DFT results

DFT (PBEsol) predicts that PbZrO₃ (P4mm, #99) ((001)-plane biaxial strain: +1%) has an electron band mass of 0.33 m_e.

PET-OMAD-S (machine-learned potential) predicts that Nb₂TiRe (P2/m, #10) ((001)-plane biaxial strain: -1.2%) (remark: without LO-TO splitting) has a highest phonon wavenumber at q = 0 (without LO–TO splitting) of 241 cm⁻¹.

DFT-LDA predicts that CuZnO₂ (F4̄3m, #216) (remark: doubtful: it includes the strain energy of another functional's geometry) has an E_form of -1.13 eV atom⁻¹.

DFT (PBEsol) gives cotunnite (PbCl2) (Pnma) (+0.75% biaxial strain in the (010) plane) a directionally averaged hole effective mass (harmonic mean) of 3.186 m_e, an E_strain of 0.096 meV/atom and an average in-plane stress (tensile positive) of 0.255 GPa.